crystal, space group, case, method, result
Bi2Mg4O9 (bismuth magnesium oxide), "P-3c1, trigonal", -, HSE, "minimum direct CB1–CB2 splitting near the CBM (HSE06, up to 5 eV) 0.72 eV"
Y-Rh-Ag compound Y4RhAg, "F-43m, cubic", -, r²SCAN, calculated Eg 0.0 eV
PbBiNi2O6, R3, -, r²SCAN, maximum local moment m_max 1.61 μB; magnetic polarization J 0.08 T; unsigned degree of spin polarisation at EF 61 %; magnetic energy difference ΔE = E_other − EFM (lowest-energy other order) -98 meV per magnetic atom
PrCuAl2, R-3m, -, r²SCAN, V/N 19 Å³/atom
CrCu47Sn16, Cm, dilute Cr solute, r²SCAN, dopant heat of solution ΔH_sol 0.48 eV; E_sol(dopant) at the solubility limit 0.48 eV; change in supercell volume induced by a single dopant atom 4.3 Å³; binding energy of the impurity-vacancy pair 0.00 eV
Sc2MgN (scandium magnesium nitride), "P6_3/mmc, hexagonal", no spin, r²SCAN, formation energy per atom -1.1 eV atom⁻¹
In4BiTe2 (indium bismuth telluride), "I4_1/amd, tetragonal", (001) surface, r2SCAN+rVV10, surface energy per unit area 0.4 J m⁻²
Zr-Mn-Ga compound Zr3Mn2Ga6, "Pmmn, orthorhombic", (011) surface, r²SCAN, r2SCAN molecular adsorption energy of NH3 -1.02 eV
Y4Cu4W7TeO32, P1, -, HSE, net magnetization 0.0 μ_B/atom
Hf8 N2 O1, "C2/m, monoclinic", -, r2SCAN+rVV10, net magnetization 0.0 μ_B/atom
Cu3 P1 S2 Se2, "Pmn2_1, orthorhombic", indium atom occupying a phosphorus lattice site (In_P), "r2SCAN, against HSE06's band edges", "acceptor ionization energy 0.14 eV; min(ET − EV, EC − ET) for the deepest defect level 0.42 eV; peak emission energy Eem of the defect 1.12 eV; defect capture barrier Eb (classical) 9.23 eV"
Sr3LaAl3TaO12, Amm2, -, r²SCAN, bulk elastic modulus 186 GPa
Gd-Co-Ga compound GdCo3Ga2, "P6/mmm, hexagonal", (20-21) surface, r²SCAN, surface energy per unit area 1.6 J m⁻²
NaBa3TaO6 (sodium barium tantalum oxide), "R-3c, rhombohedral", -, r²SCAN, volumetric mass density 6.47 g/cc; ΔE vs. competing phases -69 meV/atom; cohesive energy per atom 5.91 eV atom⁻¹
Ag1 Cd2 In1 S2 Se2, "Cm, monoclinic", "neutral selenium vacancy (V_Se), Se-rich", r2SCAN+rVV10, formation enthalpy 1.8 eV
Th-Ni compound ThNi2, "P6/mmm, hexagonal", -, r²SCAN, formation energy per atom -0.4 eV atom⁻¹